Computed values

According to r2SCAN meta-GGA, MgHg2 (space group I4/mmm) has an imaginary dielectric function ε_2 (interband only) at 3 eV of 8.1 and an imaginary dielectric function ε_2 (interband only) at 5 eV of 1.5.

At the r2SCAN meta-GGA level, LaAu4Ge2 (space group P42/mnm, tetragonal) shows an imaginary dielectric function ε_2 (interband only) at 0.5 eV of 63, an imaginary dielectric function ε_2 (interband only) at 0.75 eV of 41, an imaginary dielectric function ε_2 (interband only) at 1 eV of 31, an imaginary dielectric function ε_2 (interband only) at 1.25 eV of 30, an imaginary dielectric function ε_2 (interband only) at 1.5 eV of 27 and an imaginary dielectric function ε_2 (interband only) at 2 eV of 24.